First-principles data

[PBE0] zinc iodate (Zn(IO3)2) in P21, #4: formation energy = -0.51 eV/atom
[r2SCAN] Ti2MoTc2Co in P-3m1, #164: density = 8.61 g/cm³, energy above competing phases = 49 meV/atom, cohesive energy = 5.73 eV/atom, states at Fermi level = 0.52 per eV per atom
[r2SCAN] PrNi4Ru in Cmmm, #65: bulk modulus = 148 GPa
[r2SCAN] tantalum monoxide (TaO) in Pm-3m, #221: density = 13.17 g/cm³, energy above competing phases = 23 meV/atom, cohesive energy = 7.56 eV/atom, states at Fermi level = 0.27 per eV per atom
[r2SCAN+U] Cs3InNb4W4O24 in P1: density = 5.86 g/cm³, energy above competing phases = 17 meV/atom
[HSE06] Mn11ScGe11O33(BO3) in P1: density = 4.74 g/cm³, energy above competing phases = 18 meV/atom
[r2SCAN+rVV10] AgBi2O2(PO4) in Pna21, #33, (110)-oriented surface, slab: large: adsorption energy of CO by the try's functional = -1.13 eV
[r2SCAN+U] PbV2O7 in C2, #5: density = 4.57 g/cm³, energy above competing phases = 52 meV/atom
[HSE06 without dispersion (on r2SCAN+rVV10's structures)] NbPo2 in P63/mmc, #194, scheme: MBD-FI, parts: layers: exfoliation energy in HSE06 without a dispersion term = 0.7 meV/Å²
[r2SCAN] Hf3WC4 in R-3m, #166: shear modulus = 210 GPa, Young's modulus = 505 GPa
[rev-vdW-DF2] beta-gallium(II) sulfide in P63/mmc, #194: barrier to sliding = 1.25 meV/Å², barrier to sliding, at the harder gap if there are two = 1.25 meV/Å²
[LDA] HgSc2Hf2N3 in P63/mmc, #194: density = 10.76 g/cm³, energy above competing phases = 67 meV/atom, states at Fermi level = 0.52 per eV per atom